Computed values

* (001)-oriented anatase TiO<sub>2</sub> after surface hydroxylation (4.7 × 10¹⁴ terminal OH groups/cm²), surface Ti atom (bonded to 6 O; 1.5 Å below the adsorbate-free surface's top heavy atom) beside intact adsorbed ClF3, coverage = 0.78/nm2: r2SCAN on r2SCAN+rVV10 geometries (remark: the real surface's full reconstruction is left out; partly dissociated, with a bond stretched by over 18%) Q<sub>Bader</sub> of Ti (ground state) 2.34 e, QTAIM charge of Ti in the presence of the core hole, including the hole's charge 2.14 e
* clean (100)-oriented TiN surface, surface Ti atom (bonded to 5 N, and to C of the adsorbate; 0.2 Å above the adsorbate-free surface's top heavy atom) beside the adsorbed product of the step AlMe2Cl → AlMeCl* + Me*, coverage = 0.86/nm2: r2SCAN on r2SCAN+rVV10 geometries (remark: the program warned about the relaxation's electronic state; the product may have lower forms) Q<sub>Bader</sub> of Ti (ground state) 1.94 e, QTAIM charge of Ti in the presence of the core hole, including the hole's charge 1.55 e
* bare Ge(100), with buckled dimers (p(2×2)), Ti atom (in Cl3Ti; bonded to 3 Cl, and to 2 Ge of the surface) of the adsorbed product of the step TiCl4 → TiCl3* + Cl*, coverage 0.78 per nm²: r2SCAN on r2SCAN+rVV10 geometries (remark: the product may have lower forms) Q<sub>Bader</sub> of Ti (ground state) 1.73 e
* orthorhombic Hf0.5Zr0.5O2 between TiN(111) electrodes with 5.6 more O per nm², Ti atom (bonded to 5 N at 2.04 to 2.14 Å; 2.2 Å from the defect's centre; 2.3 Å into the electrode from the electrode's outer plane that the polarization points towards) at an N vacancy (3.5 Å into the electrode from the electrode's outer plane that the polarization points towards) in a stack: r2SCAN (remark: one small model of the interface; the oxide has a head-to-head domain wall) topological (Bader) charge of Ti in the ground state 1.56 e
* monoclinic ZrO2 (P21/c), N on O's site next to Ti on Zr's site, charge -1, on the O site with 4 Zr at 2.15 to 2.27 Å, atom: Ti with 1 N at 1.94 Å and 6 O at 1.96 to 2.39 Å, part of the defect: r2SCAN QTAIM atomic charge of Ti in the ground state 2.25 e
* IrO<sub>2</sub> (P4<sub>2</sub>/mnm, no. 136), vacancy-assisted titanium migration, on the Ir sublattice, in a pair with one Ir vacancy: r2SCAN Bader charge on Ti in the most stable configuration 2.29 e, m_Ti, lowest-energy state 0 μ_B, relaxation volume in the lowest-energy state -2.6 Å3, shortest Ti-O distance in the lowest-energy state 1.79 angstrom